amorphous phase of In-Ga-Zn-O with 3:2:1 cation stoichiometry, O atom (bonded to 1 In, 1 Ga and 2 Zn at 1.87 to 2.16 Å), melt-quench model no. 4, without defects; r²SCAN with semicore states (remark: such values missed their lab check; a learned potential made the glass); C_Q(¹⁷O) 2.61 MHz